Compound, Symmetry, Theory, S 3p PDOS per atom integrated over occupied states, "Sulfur 3p band centre (filled states only, valence band top at zero) [eV]", I 5p PDOS per atom integrated over occupied states, "Iodine 5p band centre (filled states only, valence band top at zero) [eV]"
C16H14INS, "P-1, No. 2", r²SCAN+rVV10, 3.7, -3.78, 5.7, -0.18